cobalt distannide (101) (I4/mcm)/barium orthoplumbate (001) (I4/mmm) | r2SCAN+rVV10 | shortest distance across 2.01 Å | interface dipole 2.17 eV
PdCoO2(0001) (R-3m)/bismuth ruthenate (111) (Fd-3m) | r2SCAN+rVV10 | shortest distance across 1.99 Å
LaZn5(11-21) (P6/mmm)/BaAgSb(10-10) (P63/mmc) | r2SCAN+rVV10 | shortest distance across 2.66 Å | interface dipole 0.0253 eV
Pd3Te2(010) (Cmcm)/niobium iron antimonide (110) (F-43m) | r2SCAN+rVV10 | shortest distance across 2.55 Å | interface dipole 1.04 eV
indium(110) (I4/mmm)/sodium iodide (100) (Fm-3m) | r2SCAN+rVV10 | shortest distance across 3.53 Å | interface dipole 0.307 eV
lanthanum(0001) (P63/mmc)/Bi2Al4O9(010) (Pbam) | r2SCAN+rVV10 | shortest distance across 2.21 Å | interface dipole 0.875 eV
Cmce Ga(001) on Fd-3m C(111) | r2SCAN+rVV10 | shortest distance across 2.01 Å
P4/mmm TiAl(110) on Pm-3m BaSnO3(100) | r2SCAN+rVV10 | shortest distance across 1.96 Å | interface dipole 0.560 eV
P6/mmm YSi2(10-11) on Pmc21 AlGaN2(010) [wurtzite (10-10)] | r2SCAN+rVV10 | shortest distance across 2.34 Å | interface dipole -0.345 eV
cobalt digermanide (111) (Cmce)/sodium selenide (111) (Fm-3m) | r2SCAN+rVV10 | shortest distance across 2.54 Å | interface dipole 1.92 eV
Pm-3m BaZrO3(110) on Imma SiB3(010) | r2SCAN+rVV10 | shortest distance across 1.68 Å
tantalum phosphide (103) (I41md)/indium oxide (110) (Ia-3) | r2SCAN+rVV10 | shortest distance across 1.93 Å | interface dipole 0.672 eV
indium(101) (I4/mmm)/molybdenum disulfide (0001) (R3m) | r2SCAN+rVV10 | shortest distance across 3.02 Å | interface dipole -0.766 eV
silver(100) (Fm-3m)/gallium fluoride (11-20) (R-3c), coincidence cell 3 | r2SCAN+rVV10 | shortest distance across 2.43 Å | interface dipole -1.53 eV
hafnium dodecaboride (100) (Fm-3m)/magnesium sulfide (100) (Fm-3m) | r2SCAN+rVV10 | shortest distance across 1.98 Å | interface dipole 0.961 eV
platinum diselenide (0001) (P-3m1)/KLaTe2(0001) (R-3m), coincidence cell 2 | r2SCAN+rVV10 | shortest distance across 3.26 Å | interface dipole 2.32 eV
niobium digermanide (10-10) (P6222)/cadmium sulfide (11-20) (P63mc) | r2SCAN+rVV10 | shortest distance across 2.40 Å | interface dipole -0.887 eV
Fd-3m Si(100) on R-3c LaAlO3(01-12), fit 3 | r2SCAN+rVV10 | shortest distance across 1.66 Å
P-6m2 LiPd(10-11) on Pmc21 AlGaN2(010) [wurtzite (10-10)] | r2SCAN+rVV10 | shortest distance across 1.95 Å | interface dipole -0.936 eV
palladium monosilicide (011) (Pnma)/sodium bromide (100) (Fm-3m) | r2SCAN+rVV10 | shortest distance across 2.57 Å | interface dipole 1.07 eV
platinum(100) (Fm-3m)/mercuric iodide (001) (P42/nmc) | r2SCAN+rVV10 | shortest distance across 2.61 Å | interface dipole 1.33 eV
aluminum(111) (Fm-3m)/ferric oxide (0001) (R-3c) | r2SCAN+rVV10 | shortest distance across 1.78 Å | interface dipole 0.597 eV
Fm-3m Pt(110) on P-3m1 La2O3(01-11) | r2SCAN+rVV10 | shortest distance across 2.05 Å | interface dipole 1.95 eV
ruthenium aluminide (110) (Pm-3m)/barium zirconate (110) (Pm-3m), coincidence cell 2 | r2SCAN+rVV10 | shortest distance across 1.87 Å | interface dipole 1.79 eV